Within r2SCAN+rVV10, the reaction Mo(CO)6 → Mo(CO)5* + CO at a full inhibitor layer of (dimethylamino)trimethylsilane (bound by SiMe3(NMe2) + H* → SiC3H9* + C2H7N; 2.8 per nm²) on amorphous SiO₂ surface bearing 4.1 OH groups per nm² (1.45 nm² supercell) (remark: one patch of a glass that a learned potential made; the slab has a lower form) is found to have an atoms-in-molecules (AIM) charge of the reacting O atom at the transition state of -1.68 e, an atoms-in-molecules (AIM) charge of the reacting Mo atom at the transition state of 1.40 e and an atoms-in-molecules (AIM) charge of the reacting C atom at the transition state of 1.18 e. polar orthorhombic HfO₂ (space group 29) with a cation-site C fraction of 3.12% (zero pressure, one Hf₃₁CO₆₄ SQS) was studied in r²SCAN (remark: not checked against measurements), where its arithmetic mean of the Voigt and Reuss bulk moduli equals 211 GPa and its Hill-averaged shear modulus equals 109 GPa. Mo on Ga's site in zinc-blende GaAs (space group F-43m) (charge +1, 2 unpaired electrons, no free-carrier scattering) was studied in PBEsol (partly with r2SCAN force constants) + T-matrix and Boltzmann transport (remark: the same calculation in r2SCAN missed its lab check on dopants that give free carriers; the defect's scattering is probably a little low; leaves out scattering by the defect's spin or reorientation; from a small supercell, whose images affect the defect strongly), where its lattice thermal conductivity at 300 K for a defect concentration of 1 × 10¹⁷ cm⁻³ equals 35.9 W m⁻¹ K⁻¹, its lattice thermal conductivity κL (300 K, 1e18 defects/cm³) equals 35.7 W m⁻¹ K⁻¹, its κL at 300 K with 1 × 10¹⁹ defects/cm³ equals 34.1 W m⁻¹ K⁻¹, its 300 K lattice thermal conductivity at a defect density of 1E20 cm-3 equals 25.6 W m⁻¹ K⁻¹ and its phonon heat conductivity for 1 × 10²¹ defects per cubic centimeter at 300 K equals 12.2 W m⁻¹ K⁻¹. Within HSE06 ΔSCF on r2SCAN geometries, an O atom (neighbours Ga at 1.78 Å (which has 4 O), Zn at 2.02 Å (4 O), In at 2.18 Å (5 O); 2.22 Å from the defect) at an O vacancy (charge +2; the missing O was bonded to 2 In and 1 Ga; nearest metals In at 2.5 Å, In at 2.6 Å, Ga at 2.6 Å, Ga at 3.2 Å and Zn at 3.2 Å) in amorphous InGaZnO₄ generated with a cooling rate of 3 K/ps (remark: not checked against measurements; a learned potential made the glass; without the cell's charged background, about 0.2 eV higher per unit of positive charge) is found to have an EB(O 1s) − ⟨EB(O 1s, defect-free film)⟩ of -0.39 eV. O interstitial near the Si₄O₅N₂–Si(001) interface (5.0 Å into the amorphous Si4O5N2 from interface 2, bonded to 1 N + 1 Si at charge 0, bonded to 2 Si at charge -2) was studied in HSE06 (remark: one site in one model; a metastable level; not converged with the cell's size; its depth differs with its charge; this method missed its lab check), where its ε(0/-1) − E_VBM, Si equals 0.71 eV, its EC − Et (0/-1, Si) equals 0.42 eV, its Et − Ev (0/-1), a-Si₄O₅N₂ equals 3.08 eV, its trap depth below the conduction band of amorphous Si₄O₅N₂, 0/-1 transition equals 2.93 eV, its ε(-1/-2) − E_VBM, Si equals 0.41 eV and its EC − Et (-1/-2, Si) equals 0.72 eV. An ordered monolayer of the phosphonic acid C11H25O3P (R-PO(OH)2 → RPO3H* + H*, R = undecyl, H* on a surface anion) on pristine (111) face of Cu₂O (surface density 4.84 molecules per nm², 3 in each cell) was studied in rev-vdW-DF2 (remark: this kind of calculation missed its lab check; such tilts were far too large; a non-stoichiometric surface may be more stable; not every molecule is bonded to the surface; protons moved, so the layer isn't quite the equation's product; includes a rearrangement of the surface), where its average tail tilt angle from the surface normal equals 29.3 °. A Ti-site vacancy (V_Ti) in TiSi₂ (titanium disilicide) (space group Fddd) (cell axes in order of increasing length a, b, c) was studied in PBEsol + transition-state theory with r2SCAN vibrations (remark: the same calculation in r2SCAN missed its lab check on diffusion in compounds), where its base-10 logarithm of the a-axis defect diffusivity in cm²/s at 300 °C equals -34.4. HCl-covered hydroxylated α-Al₂O₃(0001) (bridging OH 15.3 nm⁻², HCl 5.8 nm⁻²) (1.37 nm² surface cell) was studied in HSE06//r2SCAN+rVV10, where its change in the vacuum level from the unmodified surface, with potentials aligned deep in the slab equals 3.44 eV. Within rev-vdW-DF2//r2SCAN+rVV10, the reaction AsCl3(g) → AsCl2* + Cl* (dissociative adsorption) at the two atoms of one dimer (bare Si and bare Si) on 2×1-reconstructed Si(001), otherwise H-terminated (2.36 nm² surface cell) (remark: not checked against measurements) is found to have a precursor-state adsorption energy before reaction (negative = bound) of -0.51 eV and an energy of reaction, from isolated reactants to product of -2.84 eV. Within r2SCAN+rVV10//rev-vdW-DF2, the reaction 1/2 [RhCl(PF3)2]2(g) + 1/2 chd(g) → Rh(s) + 1/2 C6H6(g) + 2 PF3(g) + HCl(g) (chd: 1,3-cyclohexadiene) (remark: this method missed its lab check, putting depositions too far uphill) is found to have a reaction energy (electronic) of 1.56 eV, a reaction free energy at 200 °C with each gas at 1 bar of -0.49 eV, a reaction free energy at 300 °C with each gas at 1 bar of -0.86 eV and a reaction free energy at 400 °C with each gas at 1 bar of -1.23 eV. Within rev-vdW-DF2, an ordered monolayer of the thiol C6H6S (R-SH → RS* + ½ H2, R = phenyl) on bare Ag(111) (3.97 molecules per nm², 2 per cell) (remark: not checked against measurements) is found to have a bare-substrate work function of 4.79 eV. Within CCSD(T)//ωB97X-D3(BJ), gaseous CoCp(CO) (name: carbonyl(cyclopentadienyl)cobalt) (remark: a ground state's spin is unsure) is found to have an adiabatic ionisation energy of 7.42 eV. Within r2SCAN+rVV10//rev-vdW-DF2, BH₂OC(CH₃)(CHC(CH₃)(O)) on Ir(211) (remark: the same calculation in rev-vdW-DF2 missed its lab check on binding energies; a bond is so stretched that an adsorbate may be little more than its pieces; some starts fell apart, so it may be short-lived) is found to have an adsorption free energy in the harmonic approximation at 200 °C and 10 Pa of -1.92 eV, an adsorption free energy in the harmonic approximation at 300 °C and 10 Pa of -1.63 eV and an adsorption free energy in the harmonic approximation at 400 °C and 10 Pa of -1.34 eV. Within r2SCAN+rVV10, RuO₄ on C(100)-(2×1):H with one H per dimer carbon (molecular adsorption, coverage 0.99 nm⁻²) (remark: not checked against measurements; the gap nearly closes, so it's sensitive to the cell and method) is found to have a binding energy to the surface (negative if bound) of -0.45 eV. Within harmonic transition-state theory on RPBE//rev-vdW-DF2, the elementary step CH₂NC(CH₃)NCH₂* → CH₂NC(CH₃)NCH* + H* on the Ni-terminated (100) surface of δ-Ni₂Si (axes b < a < c) is found to have a log10(kf/s⁻¹) at 200 °C of 4.0, a log10(kf/s⁻¹) at 300 °C of 5.6, a log10(kf/s⁻¹) at 400 °C of 6.8 and a 300 °C reverse rate constant per site at unit coverages, log10(k/s⁻¹) of 7.3. the CsCl-type NiAl(110) / NaCl-type TaN(111) (7 atomic planes, N-terminated) / CsCl-type NiAl(110) junction (layers named in order from the bottom, domain matching 8:11:8 in surface cells, strain within 2.4%, close-packed rows offset in azimuth by 8° then 8° relative to the preceding layer) was studied in LAK + Landauer transport (remark: the same calculation in r2SCAN missed its lab check on sharp joins of pure metals; an idealized interface; a lower structure may exist), where its RA equals 7.64 fΩ m², its mean electron reflection probability equals 88.7 % and its area-normalized Landauer conductance equals 0.1161 ×10¹⁵ S/m². A Ga atom (bonded to 5 O; 3.50 Å from the defect) at an O vacancy (charge +2; the missing O was bonded to 3 Ga; nearest metals Ga at 2.3 Å, Ga at 2.4 Å, Ga at 2.7 Å, Ga at 3.0 Å and Ga at 3.3 Å) in amorphous Ga2O3 was studied in HSE06 on r2SCAN geometries (remark: such values missed their lab check; a learned potential made the glass), where its quadrupole interaction constant C_Q of the ⁷¹Ga nucleus equals -17.4 MHz. A F–C defect pair (Fᵢ–Cᵢ) in 4H-carborundum (4H polytype, charge -2, spin 1/2, about Cs symmetry, nucleus: Si with 4 C at 1.84 to 1.89 Å, 4.39 Å from the atom with the most spin, mean of 2 alike) was studied in r2SCAN on HSE06 geometries, where its net unpaired spin inside the atomic Voronoi polyhedron equals 0.016 electrons. Within ωB97M-V//ωB97X-D3(BJ), gaseous Mn(MeCp) (name: (methylcyclopentadienyl)manganese) is found to have a first vertical ionization energy of 6.69 eV and an adiabatic ionisation energy of 6.50 eV. Within r2SCAN+rVV10, a full inhibitor layer of benzotriazole (bound by benzotriazole → C6H5N3*) on clean Mo(110) (1.54 nm² surface unit cell, packing density 2.0 molecules/nm²) (remark: sensitive to the site) is found to have a maximum opening diameter after the weakest-bound molecule is lost of 7.2 angstrom, a van der Waals surface coverage of 0.85, a largest opening diameter of 1.9 angstrom and a mean vertical distance from the surface to the molecules' topmost atoms of 2.8 angstrom. Within ωB97M-V/SMD//B3LYP-D4, the third activated complex of the reaction in which an aqueous OH⁻ ion breaks the germanium–tin bond of the GeSn model compound GeF₃-SnH₃ (3 further explicit waters, etchant at 1 mol/L, associative path; at this point: H transfer) is found to have an IAO atomic charge at the Ge centre of 1.87 e and a q_IAO(leaving Sn) of -0.08 e. Within rev-vdW-DF2//r2SCAN+rVV10, the reaction HCl(g) → HCl(surface, split or whole) on HCl-treated amorphous HfO₂ (bare before treatment, 0.8 HCl/nm² adsorbed) (1.20 nm² surface cell) (remark: not checked against measurements; one patch of a glass that a learned potential made) is found to have an average reaction energy from zero to this coverage of -2.42 eV. An In atom (bonded to 6 O at 2.09 to 2.31 Å) in amorphous In-Ga-Zn oxide (In:Ga:Zn = 2:1:2) (defect-free, quenched sample 1) was studied in r²SCAN (remark: such values missed their lab check, which had only other elements; a learned potential made the glass), where its ¹¹⁵In C_Q equals 170 MHz and its electric field gradient asymmetry parameter equals 0.33. The reaction N-H* + HfCp2Me2 → N-Hf(C5H5)2Me* + CH4 (HfCp2Me2 = bis(cyclopentadienyl)dimethylhafnium) at a full inhibitor layer of butanal (bound by butanal → C4H8O*; 0.9 per nm²) on a-Si₃N₄ with an areal density of 4.3 per nm² for NH₂ and 4.3 per nm² for NH (1.16 nm² slab cell, gas phase at 10 Pa) was studied in transition-state theory on HSE06-D3(BJ)//r2SCAN+rVV10 (remark: not checked against measurements; its edge-sharing tetrahedra may be unusually reactive; one patch of a glass that a learned potential made; the slab has a lower form; with estimated vibrations), where its activation energy for reaction out of the adsorbed state from the Arrhenius equation at 250 °C equals 0.84 eV, its log10(k/s⁻¹) from the adsorbed state at 250 °C equals 2.9, its log10 of the rate constant of the reverse reaction in s⁻¹ at 250 °C equals -7.5, its base-10 logarithm of the product desorption rate constant in s⁻¹ at 250 °C equals 12.9 and its log10 γ (γ = reaction probability per collision) at 250 °C equals -6.5.